First-principles data

Reacted CH2 (turned into CH3O (with OH from the slab, on Si)) on (0001)-oriented crystalline SiO₂ (α-quartz) with 9.7 geminal surface hydroxyls per nm² (coverage = 0.70/nm2) was studied in r2SCAN on r2SCAN+rVV10 geometries (remark: other products may be lower), where its vacuum-level shift upon adsorption (vs. the adsorbate-free surface) equals -0.14 eV.